{"compound": "Cs₂LiInSb₂ (cesium lithium indium antimonide)", "space_group": "Ibam, no. 72", "method": "r2SCAN+rVV10", "band centre from the valence band top (filled shells, Sb 5s) [eV]": -8.39, "electrons per atom (filled shells, Sb 5p)": 4.2, "band centre from the valence band top (filled shells, Sb 5p) [eV]": -1.46}
{"compound": "LiPaCSe", "space_group": "R-3m, no. 166", "method": "r²SCAN", "band centre from the valence band top (filled shells, Se 4p) [eV]": -3.30}